Q: What does r2SCAN+rVV10 give for perovskite BaTiO3 with 2 K for Ba and 1 O vacancy in 8 formula units (lowest arrangement found, stress-free, space group Cm) (remark: not checked against measurements)?
A: The mean barium–ligand distance is 2.811 Å, the shortest bond distance involving barium is 2.692 Å, the effective coordination number of Ba is 11.2, the Δr$_{max}$(Ba) from the ideal site is 0.15 Å, the mean potassium–ligand distance is 2.829 Å and the shortest bond distance involving potassium is 2.755 Å.